First-principles data

DFT-PBEsol gives a NiY2Ge(010) slab (space group No. 11) (4.1 Å film) an electron work function of 3.1 eV.

r2SCAN+SOC gives the (100) surface of PdCu3 (space group I4/mmm) (3.7 Å film) (remark: doubtful: the k-mesh, or the interpolation on it, may be too coarse) an electron work function of 4.9 eV.

v2-sregTM gives a NiIrSi(110) slab (space group No. 216) (11.5 Å film) an electron work function of 5.0 eV.

DFT-r2SCAN gives a PdTaTiHf(110) slab (space group No. 99) (4.6 Å film) an electron work function of 3.9 eV.

DFT-PBEsol gives an AlTa(100) slab (space group No. 141) (9.8 Å film) an electron work function of 4.6 eV.

DFT (LDA) predicts that a Zn6Au2Pd(100) slab (space group No. 12) (16.7 Å film) has an electron work function of 4.3 eV.

DFT-PBEsol predicts that a NiFe2Mn(11-20) slab (space group No. 156) (4.9 Å film) (remark: doubtful) has an electron work function of 4.2 eV.

DFT-r2SCAN predicts that a Sn2Sc6N(111) slab (space group No. 225) (10.3 Å film) has an electron work function of 3.8 eV.

BEEF-vdW gives an InAg5Sr(100) slab (space group No. 119) (3.6 Å film) an electron work function of 4.4 eV.

DFT-r2SCAN predicts that the (100) surface of IrPtNi2Al4 (space group I4mm) (10.1 Å film) has an electron work function of 4.9 eV.

HSE03 gives an Ag2H2F5(010) slab (space group No. 71) (4.8 Å film) (remark: doubtful) an electron work function of 8.0 eV.

TM predicts that the (111) surface of PdIn2 (space group Fm-3m) (11.0 Å film) has an electron work function of 4.0 eV.